DFT results

| formula | case | theory | remark | Cl–H bond length in the adsorbate [Å] |
|---|---|---|---|---|
| HCl adsorbed on Cl-precovered (8.9 nm⁻²) Si-terminated Mo3Si(110) | lateral cell area: 1.35 nm² | rev-vdW-DF2 | - | 1.30 |
| HCl adsorbed on Cl-precovered (9.0 nm⁻²) Si-terminated CoSi2(111) | lateral cell area: 1.12 nm² | rev-vdW-DF2 | the surface itself rearranges; may include a further rebuilding of the surface | 1.29 |